DFT results

AuPd2Zn2AgO6 (#8) (temperature: 300) was studied in Boltzmann equation in PET-MAD, on a structure that the potential relaxed and DFT didn't, where its mean lattice thermal conductivity at 300 K by the Boltzmann equation in a learned potential equals 7.72 W/(m K), its lattice thermal conductivity in its best direction at 300 K by the Boltzmann equation in a learned potential equals 14.38 W/(m K), its lattice thermal conductivity in its worst direction at 300 K by the Boltzmann equation in a learned potential equals 4.24 W/(m K), its ratio of the best direction's lattice thermal conductivity to the worst's at 300 K by the Boltzmann equation in a learned potential equals 3.39, its mean lattice thermal conductivity with one isotope of each element at 300 K by the Boltzmann equation in a learned potential equals 7.94 W/(m K) and its mean width of the phonons, as a share of their frequency, at 300 K by the Boltzmann equation in a learned potential equals 1.49 %.
4H-SiC (P63mc) was studied in Meep, on r²SCAN with the gap of HSE06, where its efficiency of a flat lens's zone at 532 nm equals 65 %.
NF7C (#8) was studied in r²SCAN+rVV10, where its formation energy equals -1.38 eV/atom.
ScIn(OCN)2(OH)4 (#1) was studied in HSE06, of the electrons alone, at long wavelengths, where its birefringence equals 0.190 and its refractive index equals 1.570.